r2SCAN+rVV10 gives Ga5As3S3 in Pmm2 a lattice thermal conductivity in its best direction at 300 K by the Boltzmann equation in r2SCAN of 19.82 W/(m K). r2SCAN+rVV10 predicts that CsK2SnTe3 in P2_1/c has a lattice thermal conductivity in its best direction at 300 K by the Boltzmann equation in r2SCAN of 0.25 W/(m K). r2SCAN+rVV10 gives HgGa4As4S in R3m a lattice thermal conductivity in its best direction at 300 K by the Boltzmann equation in r2SCAN of 7.88 W/(m K). DFT (r2SCAN) gives Ba4Zr3O10 in I4/mmm a lattice thermal conductivity in its best direction at 300 K by the Boltzmann equation in r2SCAN of 3.58 W/(m K). r2SCAN+rVV10 gives CdZnSn2As4 in I-4 a lattice thermal conductivity in its best direction at 300 K by the Boltzmann equation in r2SCAN of 10.17 W/(m K) and a rise in the lattice thermal conductivity in r2SCAN with dispersion forces at 300 K with one isotope of each element of 1.55 %. r2SCAN+rVV10 predicts that MgGa2Te4 in I-4 has a lattice thermal conductivity in its best direction at 300 K by the Boltzmann equation in r2SCAN of 5.02 W/(m K). DFT (r2SCAN) predicts that MgTiN2 in P2/c (temperature: 300) has a lattice thermal conductivity in its best direction at 300 K by the Boltzmann equation in r2SCAN of 6.94 W/(m K), a mean lattice thermal conductivity with one isotope of each element at 300 K by the Boltzmann equation in r2SCAN of 5.65 W/(m K), a share of the heat-carrying phonons' scattering that is by four-phonon collisions at 300 K by the Boltzmann equation in r2SCAN of 24.8 %, a free path beyond which half of the heat is carried at 300 K by the Boltzmann equation in r2SCAN of 3.0 nm, a lattice thermal conductivity along a at 300 K by the Boltzmann equation in r2SCAN of 4.35 W/(m K) and a lattice thermal conductivity along b at 300 K by the Boltzmann equation in r2SCAN of 5.89 W/(m K). DFT (r2SCAN) predicts that ZnIn2GeN4 in Pc (temperature: 300, grain: 20) has a lattice thermal conductivity in its best direction at 300 K by the Boltzmann equation in r2SCAN of 39.58 W/(m K), a mean lattice thermal conductivity with one isotope of each element at 300 K by the Boltzmann equation in r2SCAN of 36.98 W/(m K), a share of the heat-carrying phonons' scattering that is by four-phonon collisions at 300 K by the Boltzmann equation in r2SCAN of 3.9 %, a free path beyond which half of the heat is carried at 300 K by the Boltzmann equation in r2SCAN of 291.4 nm, a lattice thermal conductivity along a at 300 K by the Boltzmann equation in r2SCAN of 39.57 W/(m K) and a lattice thermal conductivity along b at 300 K by the Boltzmann equation in r2SCAN of 31.62 W/(m K). DFT (r2SCAN) predicts that KBa2LaF8 in I4/mmm has a lattice thermal conductivity in its best direction at 300 K by the Boltzmann equation in r2SCAN of 4.12 W/(m K). DFT (r2SCAN) predicts that Sc3InS6 in R3 has a lattice thermal conductivity in its best direction at 300 K by the Boltzmann equation in r2SCAN of 3.14 W/(m K). DFT (r2SCAN) predicts that GeSe2 in I-42d has a lattice thermal conductivity in its best direction at 300 K by the Boltzmann equation in r2SCAN of 4.57 W/(m K). DFT (r2SCAN) predicts that MgAl2SnN4 in I-42m has a lattice thermal conductivity in its best direction at 300 K by the Boltzmann equation in r2SCAN of 78.98 W/(m K) and a rise in the lattice thermal conductivity in r2SCAN at 300 K with one isotope of each element of 10.4 %. DFT (r2SCAN) predicts that Ag2MgGeS4 in I-4 has a lattice thermal conductivity in its best direction at 300 K by the Boltzmann equation in r2SCAN of 0.71 W/(m K). DFT (r2SCAN) gives scheelite-type CaZnF4 a lattice thermal conductivity in its best direction at 300 K by the Boltzmann equation in r2SCAN of 2.34 W/(m K). r2SCAN+rVV10 gives ZnSnSbAs in Cc a lattice thermal conductivity in its best direction at 300 K by the Boltzmann equation in r2SCAN of 12.72 W/(m K). DFT (r2SCAN) gives Zn3AlRhO6 in R3m a lattice thermal conductivity in its best direction at 300 K by the Boltzmann equation in r2SCAN of 46.24 W/(m K). DFT (r2SCAN) predicts that In3AlN4 in Cm has a lattice thermal conductivity in its best direction at 300 K by the Boltzmann equation in r2SCAN of 67.61 W/(m K). DFT (r2SCAN) predicts that Mg2AsN3 in Cmc2_1 (temperature: 300, grain: 40) has a lattice thermal conductivity in its best direction at 300 K by the Boltzmann equation in r2SCAN of 49.04 W/(m K), a mean lattice thermal conductivity with one isotope of each element at 300 K by the Boltzmann equation in r2SCAN of 44.46 W/(m K), a share of the heat-carrying phonons' scattering that is by four-phonon collisions at 300 K by the Boltzmann equation in r2SCAN of 2.3 %, a free path beyond which half of the heat is carried at 300 K by the Boltzmann equation in r2SCAN of 136.8 nm, a lattice thermal conductivity along a at 300 K by the Boltzmann equation in r2SCAN of 39.52 W/(m K) and a lattice thermal conductivity along b at 300 K by the Boltzmann equation in r2SCAN of 41.17 W/(m K). DFT (r2SCAN) predicts that ilmenite sodium niobium oxide has a lattice thermal conductivity in its best direction at 300 K by the Boltzmann equation in r2SCAN of 6.10 W/(m K). DFT (r2SCAN) predicts that strontium polonide (SrPo) in Fm-3m has a lattice thermal conductivity in its best direction at 300 K by the Boltzmann equation in r2SCAN of 6.28 W/(m K). DFT (r2SCAN) predicts that orthorhombic bismuth metasilicate in Cmc2_1 has a lattice thermal conductivity in its best direction at 300 K by the Boltzmann equation in r2SCAN of 3.22 W/(m K). DFT (r2SCAN) predicts that Mg4TiN4 in Cmcm (temperature: 300) has a lattice thermal conductivity in its best direction at 300 K by the Boltzmann equation in r2SCAN of 15.30 W/(m K), a mean lattice thermal conductivity with one isotope of each element at 300 K by the Boltzmann equation in r2SCAN of 14.22 W/(m K), a share of the heat-carrying phonons' scattering that is by four-phonon collisions at 300 K by the Boltzmann equation in r2SCAN of 3.1 %, a free path beyond which half of the heat is carried at 300 K by the Boltzmann equation in r2SCAN of 60.9 nm, a lattice thermal conductivity along a at 300 K by the Boltzmann equation in r2SCAN of 12.27 W/(m K) and a lattice thermal conductivity along b at 300 K by the Boltzmann equation in r2SCAN of 14.41 W/(m K). DFT (r2SCAN) predicts that cubic double perovskite barium zinc tungstate has a lattice thermal conductivity in its best direction at 300 K by the Boltzmann equation in r2SCAN of 4.53 W/(m K). DFT (r2SCAN) predicts that Zr3GeO8 in I-42m has a lattice thermal conductivity in its best direction at 300 K by the Boltzmann equation in r2SCAN of 4.87 W/(m K). r2SCAN+rVV10 gives MgZn2Te3 in Cc a lattice thermal conductivity in its best direction at 300 K by the Boltzmann equation in r2SCAN of 12.49 W/(m K). DFT (r2SCAN) gives SrCaP2 in P-62m a lattice thermal conductivity in its best direction at 300 K by the Boltzmann equation in r2SCAN of 5.54 W/(m K). r2SCAN+rVV10 predicts that Cs4Sn2Te7 in C2/c has a lattice thermal conductivity in its best direction at 300 K by the Boltzmann equation in r2SCAN of 0.39 W/(m K). DFT (r2SCAN) predicts that Cd2ZrO4 in P4_322 has a lattice thermal conductivity in its best direction at 300 K by the Boltzmann equation in r2SCAN of 5.57 W/(m K). DFT (r2SCAN) predicts that Ca6Sn2NF in Fm-3m (temperature: 300, grain: 20) has a lattice thermal conductivity in its best direction at 300 K by the Boltzmann equation in r2SCAN of 3.48 W/(m K), a mean lattice thermal conductivity with one isotope of each element at 300 K by the Boltzmann equation in r2SCAN of 3.54 W/(m K), a share of the heat-carrying phonons' scattering that is by four-phonon collisions at 300 K by the Boltzmann equation in r2SCAN of 15.5 %, a free path beyond which half of the heat is carried at 300 K by the Boltzmann equation in r2SCAN of 18.2 nm, a lattice thermal conductivity along a at 300 K by the Boltzmann equation in r2SCAN of 3.48 W/(m K) and a lattice thermal conductivity along b at 300 K by the Boltzmann equation in r2SCAN of 3.48 W/(m K). r2SCAN+rVV10 predicts that Ag2CuTaTe4 in P-42m has a lattice thermal conductivity in its best direction at 300 K by the Boltzmann equation in r2SCAN of 3.39 W/(m K). DFT (r2SCAN) predicts that rock-salt YN in Fm-3m has a lattice thermal conductivity in its best direction at 300 K by the Boltzmann equation in r2SCAN of 21.22 W/(m K). DFT (r2SCAN) gives MgCdS2 in P-4m2 a lattice thermal conductivity in its best direction at 300 K by the Boltzmann equation in r2SCAN of 13.14 W/(m K).